We ran r²SCAN+rVV10 on the reaction [C6H5S]* + HfCl4 → Cl* + [C6H5S]HfCl3 at a full inhibitor layer of benzenethiol (bound by PhSH + NH2* → C6H5S* + NH3; 3.4 per nm²) on NH<sub>2</sub>/NH-terminated amorphous Si<sub>3</sub>N<sub>4</sub> (4.3 NH<sub>2</sub>/nm², 4.3 NH/nm²) (lateral cell area: 1.16 nm²) (remark: one patch of a glass that a learned potential made; the slab has a lower form) and found that its Bader atomic charge of the Si atom taking part in the reaction, at the transition state is 2.97 e, its Bader atomic charge of the S atom taking part in the reaction, at the transition state is -0.45 e, its Bader atomic charge of the Hf atom taking part in the reaction, at the transition state is 2.39 e and its Bader atomic charge of the Cl atom taking part in the reaction, at the transition state is -0.69 e. We ran r²SCAN+rVV10//rev-vdW-DF2 on Ni(cyclo[CCHCHCHCH]) adsorbed on Ni/Si-terminated NiSi(010) (axes b < a < c) (remark: the same calculation in rev-vdW-DF2 missed its lab check) and found that its formation energy relative to Ni(s), CH<sub>4</sub>(g) and H<sub>2</sub>(g) is 5.20 eV.